DFT-PBEsol run on zinc-blende GaN, silicon on the gallium site, 1 in 16 finished: unit cell dimension a = 4.498 angstrom, average distance from the impurity site to the 4 nearest atoms = 1.786 angstrom, atomic volume change ΔΩ/Ω_0 = -0.122 %
PBE+D4 run on ordered InTe0.5Se0.5 (R3m), freestanding sheet, 2 layers (remark: doubtful) finished: conduction band minimum below the vacuum level = 4.3 eV
DFT (r2SCAN) run on ordered ScTa0.5Nb0.5O4 (Cm) (remark: doubtful) finished: average electron effective mass = 1.97 mₑ
DFT (LDA) run on NiAs-type SnCu (P63/mmc), (10-10) surface, 7.3 Å film (remark: doubtful: it includes the strain energy of another functional's geometry) finished: surface energy σ = 1.1 J m⁻²